Simulation summary

Formula, Space group, System, Theory, Remark, Result
3C-SiC, F-43m, "substitutional Sn on the C site, best-case growth conditions for incorporation, μ_Sn = 0 eV and μ_C = -0.59 eV with the elemental standard states as zero", r2SCAN with HSE06 band edges, not converged with the cell's size; an unsure finite-size correction; not checked against measurements, formation energy with Fermi level at valence band top (charge +3) 5.73 eV
hexagonal BN, -, "substitutional Y on the B site, best-case growth conditions for incorporation, μ_Y = -1.69 eV and μ_B = -0.42 eV with the elemental standard states as zero", r2SCAN+rVV10 with HSE06 band edges + a polaron self-interaction correction, not converged with the cell's size; not checked against measurements, formation energy with Fermi level at valence band top (charge +1) 3.37 eV
ZrO2, P42/nmc, "substitutional Bi on the Zr site, best-case growth conditions for incorporation, μ_Bi = -1.56 eV and μ_Zr = -8.96 eV with the elemental standard states as zero", r2SCAN with HSE06 band edges, not checked against measurements, formation energy with Fermi level at valence band top (charge +1) -0.83 eV; formation energy with Fermi level at valence band top (charge 0) 1.45 eV; formation energy with Fermi level at valence band top (charge -1) 3.52 eV; formation energy with Fermi level in mid gap 0.67 eV
alpha-Al2O3, -, "substitutional Bi on the Al site, best-case growth conditions for incorporation, μ_Bi = -1.77 eV and μ_Al = -6.62 eV with the elemental standard states as zero", r2SCAN with HSE06 band edges, not checked against measurements, formation energy with Fermi level at valence band top (charge +2) -0.98 eV; formation energy with Fermi level at valence band top (charge +1) 1.39 eV; formation energy with Fermi level at valence band top (charge 0) 4.27 eV; formation energy with Fermi level at valence band top (charge -1) 11.48 eV; formation energy with Fermi level at valence band top (charge -2) 18.99 eV; formation energy with Fermi level at valence band top (charge -3) 27.86 eV